{"formula": "ZrMn6GaSn5", "sg": "P-6m2", "xc": "DFT (LDA)", "computed band gap [eV]": 0.00}
{"formula": "K3SiF7", "sg": "P4/mbm", "xc": "DFT-PBEsol", "electron band mass [m0]": 0.54}
{"formula": "GeH3Cl", "sg": "Cmc21", "case": "at 2 GPa", "xc": "GLLB-SC", "electron band mass [m0]": 0.58}
{"formula": "InSc₂YN₄", "sg": "P2/m", "xc": "MACE-MPA-0 (machine-learned potential)", "bulk modulus K [GPa]": 174}
{"formula": "Co2Pt2Ni3Al7", "sg": "P4/mmm", "case": "-2% biaxial strain in the (001) plane", "xc": "DFT-PBEsol", "mean density of states in a window of roughly ±0.4 eV centred on EF [states/eV per atom]": 0.412, "strain energy per atom [meV per atom]": 3.808, "average in-plane stress (σxx + σyy)/2 (tensile > 0) [GPa]": -2.994}
{"formula": "SnSe", "sg": "P21/m", "xc": "rVV10", "remark": "doubtful", "electron band mass [m0]": 0.13}
{"formula": "Al₂NiCe", "sg": "Cmcm", "xc": "DFT (LDA)", "net spin moment [Bohr magnetons per atom]": 0.12}
{"formula": "Ni₃TaGe₂", "sg": "P6₃/mmc", "xc": "PET-OMat-S (machine-learned potential)", "elastic stiffness coefficient c44 [GPa]": 43.02, "isotropic Poisson ratio (VRH)": 0.359, "longitudinal sound velocity vl (polycrystalline) [km/s]": 4.964, "polycrystalline transverse sound velocity [km/s]": 2.330, "ΘD (elastic) [K]": 330.9}